{"formula": "TaVO5", "sg": "Cc", "xc": "r²SCAN", "theoretical density [g/cm3]": 5.17, "energy relative to the most stable decomposition products [meV/atom]": 31, "cohesive energy [eV/atom]": 6.64}
{"formula": "TaNbSn", "sg": "Cmcm", "xc": "r²SCAN", "theoretical density [g/cm3]": 11.48, "energy relative to the most stable decomposition products [meV/atom]": 33, "cohesive energy [eV/atom]": 5.95, "DOS at the Fermi level [per eV per atom]": 0.52}
{"formula": "C4H5O2N3", "sg": "P1", "xc": "r2SCAN+D4", "theoretical density [g/cm3]": 1.62, "energy relative to the most stable decomposition products [meV/atom]": 430}
{"formula": "BaAg3Sb2", "sg": "C2/m", "xc": "r²SCAN", "theoretical density [g/cm3]": 7.46, "cohesive energy [eV/atom]": 3.02, "DOS at the Fermi level [per eV per atom]": 0.499}
{"formula": "BaCdAsF", "sg": "P4/nmm", "xc": "r2SCAN+rVV10", "theoretical density [g/cm3]": 6.21, "energy relative to the most stable decomposition products [meV/atom]": -31, "cohesive energy [eV/atom]": 3.99}
{"formula": "Zr3VBe3Si3", "sg": "Amm2", "xc": "r²SCAN", "theoretical density [g/cm3]": 4.95, "cohesive energy [eV/atom]": 5.34, "DOS at the Fermi level [per eV per atom]": 0.263}
{"formula": "As2Se3 (arsenic(III) selenide)", "sg": "C2", "xc": "r2SCAN+rVV10", "theoretical density [g/cm3]": 4.82, "cohesive energy [eV/atom]": 2.97, "measured": "As2Se3 (monoclinic, P21/c): density 4.85 g/cm³ (single crystal, 293 K); As2Se3 (phase not stated): cohesive energy 2.93 eV per atom (heats of formation)"}
{"formula": "K2MgPd2", "sg": "P4/nmm", "xc": "PBEsol", "theoretical density [g/cm3]": 3.14, "DOS at the Fermi level [per eV per atom]": 0.47}
{"formula": "Ba2Cu3P4", "sg": "Ibam", "xc": "r²SCAN", "theoretical density [g/cm3]": 5.47, "energy relative to the most stable decomposition products [meV/atom]": -23, "cohesive energy [eV/atom]": 3.99, "DOS at the Fermi level [per eV per atom]": 0.28}
{"formula": "GdFeCo2B2", "sg": "Cmmm", "xc": "r²SCAN", "theoretical density [g/cm3]": 8.74, "energy relative to the most stable decomposition products [meV/atom]": 114, "cohesive energy [eV/atom]": 5.39, "DOS at the Fermi level [per eV per atom]": 0.38}
{"formula": "Sr2PtSiC6", "sg": "P-6m2", "xc": "PBEsol", "theoretical density [g/cm3]": 5.36, "DOS at the Fermi level [per eV per atom]": 0.36}
{"formula": "zinc blende Ge0.5Si0.5", "sg": "F-43m", "xc": "r2SCAN+rVV10", "theoretical density [g/cm3]": 3.95, "energy relative to the most stable decomposition products [meV/atom]": 13, "cohesive energy [eV/atom]": 4.43}
{"formula": "NaGeH(OH)", "sg": "R-3m", "xc": "r2SCAN+rVV10", "theoretical density [g/cm3]": 2.76, "energy relative to the most stable decomposition products [meV/atom]": 80, "cohesive energy [eV/atom]": 3.35}
{"formula": "Ca3Pd7B2", "sg": "R-3m", "xc": "r²SCAN", "theoretical density [g/cm3]": 7.41, "energy relative to the most stable decomposition products [meV/atom]": 22, "cohesive energy [eV/atom]": 4.60, "DOS at the Fermi level [per eV per atom]": 0.19}
{"formula": "BaZrO2F2", "sg": "Cmc2_1", "xc": "r²SCAN", "theoretical density [g/cm3]": 5.19, "energy relative to the most stable decomposition products [meV/atom]": 86, "cohesive energy [eV/atom]": 6.40}
{"formula": "Pb2(CN2)S", "sg": "C2/m", "xc": "r2SCAN+rVV10", "theoretical density [g/cm3]": 6.71, "cohesive energy [eV/atom]": 4.60}